Computed values

| compound | system | method | Al–O separation for the bond created by the reaction [Å] | Mayer bond order of the Al–O bond formed in the reaction |
|---|---|---|---|---|
| product complex of the gas-phase ligand exchange Ir(acac)(cod) + AlI3 → Ir(cod)I + Al(acac)I2 | singlet; acac: acetylacetonate, cod: 1,5-cyclooctadiene | ωB97X-D3(BJ) | 1.81 | 1.60 |